Q: What does PET-OMAD-S (machine-learned potential) give for a neutral hafnium-site vacancy in ordered Hf0.5Ti0.5Si2 in F222 (36 atoms per supercell, pure elements as reference)?
A: The defect formation energy is 3.7 eV.

Task: estimate the optPBE-vdW result for a substitutional phosphorus impurity at the oxygen site in AlBBaF2O3 in P-62c (1/18 substitution).
Answer: cell spin magnetic moment 1 μB and maximum local spin moment 0.347 μB

Task: estimate the PBEsol result for a (11-20)-oriented surface of Co2MoSi3 in R3m (film thickness 9.5 Å).
Answer: work function 4.7 eV

Task: estimate the r²SCAN result for a substitutional tellurium impurity at the iodine site in a sheet of AcFI2 (1/18 substitution).
Answer: cell spin magnetic moment 1 μB

Task: estimate the HSE06 result for a substitutional antimony impurity at the bismuth site (9-fold site) in Ba7Bi3O2 in I4/mmm (1/6 substitution) (remark: doubtful: it includes the strain energy of another functional's geometry).
Answer: substitution energy -0.3 eV

Q: What does HSE06 give for a thin (010)-oriented layer of MgNi5 (slab thickness of about 11 Å)?
A: The magnetic moment per atom is 0.6 μB per atom.

Q: What does r²SCAN+SOC give for a (100)-oriented surface of NiP3W2 in C2/m (film thickness 6.1 Å)?
A: The surface energy γ is 2.4 J m⁻².

Task: estimate the WC result for a neutral magnesium-site vacancy in MgSc2Sn2 in P4/mbm (30-site supercell).
Answer: DOS near E_F (about ±0.4 eV) 0.617 states/eV per atom

Task: estimate the r²SCAN+SOC result for a substitutional phosphorus impurity at the arsenic site in AsAuN2Ti4 in P-6m2 (1/4 substitution).
Answer: substitution energy -0.5 eV

Q: What does TASK give for the (11-20) surface of Ba6IrPt in R-3 (11.4 Å film)?
A: The work function is 1.6 eV.

When bulk As2O3 (phase not stated) is measured, the band gap is 4.0 eV (approximate value).
Q: What does HSE06+D3 give for a sheet of As2O3 in C2 (1 layer)?
A: The calculated E_g is 5.4 eV.

Task: estimate the PBEsol result for a neutral cobalt-site vacancy in CoO2Zn in Pc (32 atoms per supercell, pure elements as reference).
Answer: defect formation energy 0.1 eV